Benchmark for Rh5Ge3 (Pbam)

### Band gap
| source | value | notes |
|---|---|---|
| experiment | 0 eV | a metal, no gap |
| PBEsol | 0.00 eV | calculated |
| r2SCAN | 0.00 eV | calculated |
| HSE06 | 0.00 eV | calculated |
| r2SCAN+D3(BJ)-ATM | 0.00 eV | calculated |
| optPBE-vdW | 0.00 eV | calculated |

### Density
| source | value | notes |
|---|---|---|
| experiment | 11 g/cm³ | orthorhombic, X-ray |
| r2SCAN | 10.72 g/cm³ | calculated |